Compound & System & Theory & Remark & Result \\
\hline
α-cristobalite SiO₂(101) with a single-silanol surface concentration of 4.9 × 10¹⁴ cm⁻² & reaction O-SiH2(NMe2)* + H2O → O-SiH2(OH)* + HNMe2 (co-reactant's ligand exchange; following O-H* + SiH2(NMe2)2 → O-SiH2(NMe2)* + HNMe2; the grafted Si is bonded to one O of the surface), slab area 1.63 nm² per cell & transition-state theory on rev-vdW-DF2//r2SCAN+rVV10 & r2SCAN+rVV10 missed its lab check on barriers & log10(k_f/s⁻¹) at 300 °C starting from the adsorbed pre-reaction complex 6.7; log10(k_f/s⁻¹) at 400 °C starting from the adsorbed pre-reaction complex 7.3 \\
BF3 adsorbed on aminated monoclinic HfO2(001), with 3.8 bridging NH2 and 3.8 bridging OH per nm² & coverage 0.95 per nm², intact & RPBE-D3//r2SCAN+rVV10 & not checked against measurements; the surface is metastable, as it has a lower form & energy of adsorption, negative when adsorption is favorable -1.14 eV \\